DFT results

Task: estimate the MACE-MPA-0+D3(BJ) (machine-learned potential) result for InGaP<sub>2</sub> in Pmn2<sub>1</sub>, No. 31.
Answer: atomic volume 23.0 A^3/atom

Task: estimate the DFT-PBE result for the (0 0 1) epsilon-CoSi surface (8.9 Å thick).
Answer: γ<sub>surf</sub> 1.91 J/m2

Q: What does DFT-PBE give for a neutral cadmium-on-zinc antisite (Cd<sub>Zn</sub>) (site 1 of 2) in Mg<sub>3</sub>CdZn<sub>2</sub>O<sub>6</sub> in Cm, No. 8 (36-atom supercell, elemental reference states)?
A: The defect formation energy is 0.99 eV.

Experiment gives CdS (P63mc) an ionisation energy of 7.21 eV.
Task: estimate the PBE0@PBE result for a (10-10)-oriented surface of greenockite (CdS) (3.6 Å thick).
Answer: ionisation energy 6.75 eV

Q: What does DFT-PBEsol give for the (1 0 1) θ-Al<sub>2</sub>Cu surface (5.7 Å thick)?
A: The average DOS within approximately ±0.2 eV of the Fermi level is 0.329 states/eV per atom.

Task: estimate the DFT-PBEsol result for a neutral vacancy on the tin sublattice (V<sub>Sn</sub>) in Ta<sub>6</sub>SnPb in Pm-3, No. 200 (calculated in a cell of 32 atoms).
Answer: mean outward displacement of first-shell atoms from the defect site -0.083 angstrom and largest host-atom relaxation distance 0.092 angstrom

Task: estimate the DFT-r2SCAN result for the (0 1 0) TaNbN<sub>2</sub> surface in Pmm2, No. 25 (7.3 Å thick).
Answer: average nearest-neighbor distance ⟨d<sub>NN</sub>⟩ 2.142 angstrom, z<sub>max</sub> − z<sub>min</sub> of the slab's atomic positions 5.742 angstrom and closest atom–atom distance 2.046 angstrom

Task: estimate the EAM (force field) result for the (0 1 0) CoFe surface in Cmmm, No. 65 (8.1 Å thick).
Answer: γ<sub>surf</sub> 1.78 J/m2

Task: estimate the DFT-PBEsol result for the (0 0 1) Y<sub>2</sub>HfO<sub>5</sub> surface in Cmcm, No. 63 (10.9 Å thick).
Answer: ionisation energy 4.43 eV

Q: What does DFT-PBE give for the (11-20) HfMoCN surface in P3m1, No. 156 (8.9 Å thick) (remark: doubtful: it includes the strain energy of another functional's geometry)?
A: The γ<sub>surf</sub> is 2.59 J/m2.

Task: estimate the PET-OMat-S (machine-learned potential) result for InGaAl2Se5S in Pm.
Answer: S-wave velocity of the polycrystalline material 1.683 km s⁻¹ and elastic Debye temperature θ<sub>D</sub> 185.9 K

Task: estimate the DFT-PBEsol result for the (11-20) Zn<sub>2</sub>STe surface in P3m1, No. 156 (8.1 Å thick).
Answer: ionisation energy 5.50 eV